Calculated properties

Within DFT-r2SCAN, HfPd14Cu (P4/mmm, no. 123) is found to have an unscreened intraband plasma energy of 4.59 eV, a lowest of the three principal unscreened plasma energies of 4.01 eV, a lowest bulk plasmon energy of 8.25 eV, a −Re(ε)/Im(ε) at a wavelength of 633 nm of 0.68, an α_s (opaque sample) of 31 % and a daylight transmittance of a 10 nm film of 25 %.